First-principles data

Crystal & Space group & System & Method & Remark & Result \\
\hline
SrPdGe3 & Fmm2 & - & GGA-PBEsol & - & electronic density of states near the Fermi level (within about 0.4 eV) 0.331 states/eV per atom \\
VSn3S5Se3 & Pm & - & rVV10 & - & electronic density of states near the Fermi level (within about 0.4 eV) 0.314 states/eV per atom; spin polarization near the Fermi level 35.02 %; arithmetic mean of the Voigt and Reuss shear moduli 15.82 GPa; VRH Young's modulus 40.48 GPa; maximum local spin moment 0.641 μB; νH 0.279 \\
Zr6Ta3Ir2Rh & Cmmm & +1.5% biaxial strain in the (100) plane & SG4 & - & electronic density of states near the Fermi level (within about 0.4 eV) 0.894 states/eV per atom; ΔE vs. the undeformed cell 5.964 meV/atom; average in-plane stress (tensile positive) 3.414 GPa \\
MgIn4GaO8 & R3m & - & GGA-PBEsol & - & electronic density of states near the Fermi level (within about 0.4 eV) 0.087 states/eV per atom; arithmetic mean of the Voigt and Reuss shear moduli 51.29 GPa; VRH Young's modulus 137.3 GPa; frequency of the highest optical mode at Γ in the computed cell 552.6 cm⁻¹; ΔH_mix relative to MgGa5O8 (F-43m) and MgIn5O8 (F-43m) 12.81 meV/atom; νH 0.339 \\
Nb2Te & P4/nmm & - & LDA (VWN) & - & electronic density of states near the Fermi level (within about 0.4 eV) 0.672 states/eV per atom \\
AuCuSn & Imm2 & - & r2SCAN+SOC & - & electronic density of states near the Fermi level (within about 0.4 eV) 0.332 states/eV per atom \\
Mg3Mn2FePt6 & Cmmm & - & r²SCAN & not the ground state & electronic density of states near the Fermi level (within about 0.4 eV) 0.334 states/eV per atom; spin polarization near the Fermi level -30.70 %; frequency of the highest optical mode at Γ in the computed cell 317.5 cm⁻¹; maximum local spin moment 4.126 μB; ΔH_mix relative to MgFePt2 (P4/mmm) and MgMnPt2 (P4/mmm) 2.664 meV/atom \\
AlPt & Pmma & on the lattice of CoPt & rev-vdW-DF2 & - & electronic density of states near the Fermi level (within about 0.4 eV) 0.271 states/eV per atom \\
ordered Ta0.2Nb0.8 & I4/m & - & WC & - & electronic density of states near the Fermi level (within about 0.4 eV) 1.418 states/eV per atom \\
Cu2Si2S3O3 & Pmm2 & - & TM & - & electronic density of states near the Fermi level (within about 0.4 eV) 0.308 states/eV per atom; spin polarization near the Fermi level -16.28 %; maximum local spin moment 0.136 μB \\
Sc6Sn2SiTe3 & C2/m & at 2 GPa & r²SCAN & - & electronic density of states near the Fermi level (within about 0.4 eV) 0.245 states/eV per atom \\
NbSn3S7Se & P3m1 & - & r2SCAN+rVV10 & - & electronic density of states near the Fermi level (within about 0.4 eV) 0.192 states/eV per atom \\